Calculated properties

Q: What does DFT-r2SCAN give for a Ga atom (bonded to 4 O; 3.92 Å from the defect) at an O vacancy (charge 0; the missing O was bonded to 3 In; nearest metals In at 1.9 Å, In at 1.9 Å, In at 2.3 Å, Zn at 3.5 Å and Zn at 3.5 Å) in amorphous In-Ga-Zn oxide (In:Ga:Zn = 3:1:2) (remark: such values missed their lab check; a learned potential made the glass)?
A: The ⁷¹Ga quadrupolar coupling constant C_Q is 9.6 MHz and the asymmetry ηQ of the quadrupole coupling tensor is 0.85.

Task: estimate the DD-PBE0 on HSE06 geometries result for the Mg-Nb pair (Mg_Hf–Nb_Hf) in monoclinic HfO₂ (charge 0, spin 1/2, about C1 symmetry, nucleus: Mg with 6 O at 2.10 to 2.23 Å, part of the defect, 2.17 Å from the atom with the most spin) (remark: this charge is never the stable one; the isotropic part lacks core polarization).
Answer: A_iso(²⁵Mg) 2.11 MHz and ²⁵Mg axial hyperfine parameter b (A∥ = a + 2b) -0.26 MHz

Task: estimate the optB88-vdW//rev-vdW-DF2 result for the reaction 1/3 AlH3(N(CH3)3)(g) + 1/3 [CuI]3(g) → Cu(s) + 1/3 AlI3(g) + 1/3 N(CH3)3(g) + 1/2 H2(g) (remark: this method missed its lab check, putting depositions too far uphill).
Answer: reaction energy from total electronic energies -0.74 eV, reaction free energy ΔG(T = 200 °C, pi = 1 bar for each gas) -0.99 eV, reaction free energy ΔG(T = 300 °C, pi = 1 bar for each gas) -1.04 eV and reaction free energy ΔG(T = 400 °C, pi = 1 bar for each gas) -1.09 eV

Task: estimate the DFT-r2SCAN result for an O atom (bonded to 2 In and 1 Ga; 3.06 Å from the defect) at an O vacancy with one H 3.7 Å away (charge -1; as H on metal; the missing O was bonded to 1 In and 2 Ga; the metals nearest to the vacant site are In at 1.5 Å, In at 2.0 Å, In at 2.4 Å, In at 3.3 Å and Ga at 3.3 Å) in amorphous In-Ga oxide (In:Ga = 1:1) (remark: such values missed their lab check; a learned potential made the glass; it may ionize in a larger cell; metals trap two of the electrons, and in HSE06 such forms are almost never as stable as charge +1).
Answer: C_Q(¹⁷O) 5.21 MHz and asymmetry ηQ of the quadrupole coupling tensor 0.58

Task: estimate the rev-vdW-DF2 result for the band of the O-H stretch of hydrogen-bonded OH bonded to Si (the lower in wavenumber of 2 such; one mode per cell) at the reacting site after the step O-H* + O-Ru(C5H5)* → (O)2Ru* + CpH (earlier: RuCp2 binds at O-H and loses Cp as CpH) on amorphous SiO₂ with 4.1 OH/nm² (cell covering 1.5 square nanometres) (remark: one small patch, and a learned potential made the glass; the product may have lower forms).
Answer: mean bond distance of the stretching bonds 0.991 angstrom

Q: What does r2SCAN on HSE06 geometries give for a Ti dopant on an Y site in cubic Y₂O₃ [Ia3̄] (charge +2, spin 1/2, on the Y site with 6 O at a mean 2.28 Å, about C1 symmetry, nucleus: O with 3 Y at 2.25 to 2.36 Å, with the most spin)?
A: The ¹⁷O quadrupolar coupling constant CQ is -13.0 MHz and the net spin within the atom's Voronoi cell is 0.722 electrons.

Q: What does DFT-PBEsol give for C diffusion along the Σ7 (0001) twist grain boundary in hcp Ru (remark: the same calculation in r2SCAN missed its lab check)?
A: The energy of substitutional C relative to the lowest-energy C configuration there is 2.06 eV and the excess energy of C on an interstitial site over the most favorable C configuration there is 0.00 eV.

Q: What does RPBE give for an individual Cu adatom on Ni(111) at +1.5% (tensile) in-plane biaxial strain (remark: the same calculation in r2SCAN+rVV10 missed its lab check on metal adatoms)?
A: The adatom adsorption energy E_ads (gas-phase atom as zero, negative if bound) is -2.537 eV.